nickel disulphide (NiS2) (space group Fd-3m, no. 227), (100) surface plane, no spin by r2SCAN+rVV10 -> surface formation energy 0.64 J m⁻²
CaYTi4Si2 (space group Amm2, no. 38), (001) surface plane by DFT-r2SCAN -> surface formation energy 0.64 J m⁻²
LaPd3Se4 (space group Pm-3n, no. 223), (110) surface plane by r2SCAN+rVV10 -> surface formation energy 0.85 J m⁻²
ScZrTe4 (space group P2/m, no. 10), (001) surface plane by DFT-PBE -> surface formation energy 0.04 J m⁻²
BaIr4B4 (space group P42/n), (110) surface, another cut by DFT-PBE -> surface formation energy 1.42 J m⁻²
breithauptite (nickel monoantimonide), (20-21) surface plane, no spin by DFT-PBE -> surface formation energy 0.74 J m⁻²
La3Tl (space group Pm-3m, no. 221), (211) surface plane by DFT-PBE -> surface formation energy 0.83 J m⁻²
BaCu (space group P6_3/mmc, no. 194), (0001) surface plane by DFT-PBE -> surface formation energy 0.21 J m⁻²
BaNiPb3 (space group I4mm, no. 107), (101) surface plane, no spin by r2SCAN+rVV10 -> surface formation energy 0.84 J m⁻²
BaRu2B2 (space group Fddd), (101) surface by DFT-r2SCAN -> surface formation energy 1.12 J m⁻²
half-Heusler YPdBi (space group F-43m), (210) surface by DFT-r2SCAN -> surface formation energy 1.15 J m⁻²
Hf2Ga (space group I4/mcm, no. 140), (211) surface plane by r2SCAN+rVV10 -> surface formation energy 2.18 J m⁻²
alpha-elemental tin (space group Fd-3m, no. 227), (100) surface plane by DFT-PBE -> surface formation energy 0.49 J m⁻² [experiment: Sn (phase not stated): mean surface energy = 0.685 J/m² (at high temperature, zero creep)]
half-Heusler MgCuBi (space group F-43m, no. 216), (331) surface plane by DFT-r2SCAN -> surface formation energy 0.75 J m⁻²
WCrB6 (space group R3m, no. 160), (01-12) surface plane by DFT-r2SCAN -> surface formation energy 2.78 J m⁻²
LiMgHf2Al2 (space group P-4m2, no. 115), (110) surface plane by DFT-PBE -> surface formation energy 1.25 J m⁻²